First-principles data

Mg4GeSe4S (Cm, monoclinic) | DFT (PBEsol) | mean bond length at the S site for 6-fold coordination: 2.664 angstrom | mean bond length at the Se site for 6-fold coordination: 2.732 angstrom
Pb2CdSeS2 (C2/c) | DFT (r2SCAN) | mean bond length at the S site for 6-fold coordination: 2.928 angstrom | mean bond length at the Se site for 6-fold coordination: 2.989 angstrom
MgPb4Te2S2Se (C2/m, monoclinic) | hybrid DFT (HSE06) | mean bond length at the S site for 6-fold coordination: 2.968 angstrom | mean bond length at the Te site for 6-fold coordination: 3.153 angstrom
ordered Ba0.25Sr0.5Ca0.25S (P2/m, monoclinic) | DFT (r2SCAN) | mean bond length at the S site for 6-fold coordination: 3.036 angstrom